DFT results

Formula, Case, Method, Remark, Result
Ga–As bond cleavage in Ga(OH)₂(H₂O)-AsH₂ (a cluster model of GaAs) by H₃PO₄ in aqueous solution, "no further explicit waters, etchant at 1 mol/L, a path on which the metal first binds the new group", r2SCAN-D4/SMD//B3LYP-D4, this method missed its lab check; includes the metal's uptake of water; the metal may hold too few waters, "complexation free energy at 25 °C (reactant complex minus separated reactants) -41.3 kJ mol⁻¹; Gibbs free energy of the first transition state (Ga-O bond formation) relative to the separated reactants at 25 °C -6.6 kJ mol⁻¹; ΔG for forming the first intermediate, with the bond unbroken and a new non-water ligand on the metal, from the separate reactants at 25 °C -57.5 kJ mol⁻¹; Gibbs energy ΔG at 25 °C of transition state 2 (3 hydrogen transfers) referenced to infinitely separated reactants 3.4 kJ mol⁻¹; Gibbs free energy of the second intermediate (bond intact, new non-water ligand on the metal) relative to the separated reactants at 25 °C -29.9 kJ mol⁻¹; Gibbs free energy of the product complex relative to the separated reactants at 25 °C -22.5 kJ mol⁻¹"
H₂O₂-mediated Ga–O bond scission in the Ga₂O₃ model cluster Ga(OH)F(H₂O)-OGa(OH)₂(H₂O) in water without cleavage of the etchant's O–O bond, "3 additional explicit water molecules, 1 M etchant, pathway in which the metal first binds the incoming group", r2SCAN-D4/SMD//B3LYP-D4, "this method missed its lab check; includes the metal's uptake of water; the metal may hold too few waters; forms with a further bridge, which can be much lower, were left out", "complexation free energy at 25 °C (reactant complex minus separated reactants) -20.8 kJ mol⁻¹; Gibbs free energy of the first transition state (Ga-O bond formation) relative to the separated reactants at 25 °C 1.0 kJ mol⁻¹; ΔG of the intermediate vs. separated reactants (bond intact, new ligand other than H2O on the metal, 25 °C) -13.0 kJ mol⁻¹; ΔG of TS2 vs. separated reactants (Ga–O cleavage, 25 °C) 22.5 kJ mol⁻¹; Gibbs free energy of the product complex relative to the separated reactants at 25 °C -4.1 kJ mol⁻¹"